First-principles data

NbOF (P2/m, No. 10) by HSE -> ρ_calc 4.62 g/cm^3
Sr5O4 (R-3m, No. 166) by r²SCAN -> ρ_calc 4.57 g/cm^3, energy above the convex hull of competing phases 78 meV/atom, cohesive energy (E_coh) 4.83 eV/atom, N(E_F) 0.26 per eV per atom
MoAl2Te4 (C2/m, No. 12) by r2SCAN+rVV10 -> ρ_calc 4.93 g/cm^3, energy above the convex hull of competing phases 67 meV/atom, cohesive energy (E_coh) 3.74 eV/atom, N(E_F) 0.21 per eV per atom
Mn3Ta3C (Fd-3m, No. 227) by GGA-PBEsol -> ρ_calc 13.30 g/cm^3, energy above the convex hull of competing phases 17 meV/atom, N(E_F) 0.75 per eV per atom
In2NiSb3 (Amm2, No. 38) by r2SCAN+rVV10 -> ρ_calc 6.33 g/cm^3, energy above the convex hull of competing phases 67 meV/atom, cohesive energy (E_coh) 3.26 eV/atom, N(E_F) 0.22 per eV per atom
AlSrO2F (Cc, No. 9) by r²SCAN -> ρ_calc 3.48 g/cm^3, energy above the convex hull of competing phases 143 meV/atom, cohesive energy (E_coh) 5.86 eV/atom
Ba2AgC (P-1) by r²SCAN -> ρ_calc 4.60 g/cm^3, energy above the convex hull of competing phases 23 meV/atom, cohesive energy (E_coh) 3.81 eV/atom, N(E_F) 0.71 per eV per atom
In3P2 (Cm, No. 8) by r2SCAN+rVV10 -> ρ_calc 5.17 g/cm^3, energy above the convex hull of competing phases 33 meV/atom, cohesive energy (E_coh) 3.26 eV/atom, N(E_F) 0.08 per eV per atom